orthorhombic LaSeO (Cmce, No. 64) | vdW-DF2 | electron effective mass: 0.49 m_e
tetragonal ZnNi$_{14}$Nb (P4/mmm, No. 123), Ru-on-Ni substitution (site 4 of 5), 1/28 substitution | optB88-vdW | near-Fermi-level density of states (DOS, window half-width ≈ 0.4 eV): 1.419 states/eV per atom | spin polarization ratio near the Fermi energy: -33.53 % | net spin magnetic moment per cell: 9.93 μB | largest local spin magnetic moment μ$_{spin}$: 0.630 μB
monoclinic Rb$_{2}$HOCl (P2$_{1}$/m, No. 11) | r2SCAN+rVV10 | electron effective mass: 0.44 m_e
TaSe2 (R-3m), sheet, 4 layers | vdW-DF2 | near-Fermi-level density of states (DOS, window half-width ≈ 0.2 eV): 0.698 states/eV per atom